Computed values

| crystal | space group | functional | reflectance (λ = 450 nm) [%] | reflectance (λ = 550 nm) [%] | reflectance (λ = 633 nm) [%] | reflectance (λ = 650 nm) [%] |
|---|---|---|---|---|---|---|
| Zr4CNS2 | P-3m1 | DFT (r2SCAN) | 43 | 50 | 55 | 56 |